At the r2SCAN+U level, Li2MgO2 [I4_1/acd, #142] (non-spin-polarized) shows a V/N of 9.9 Å³/atom.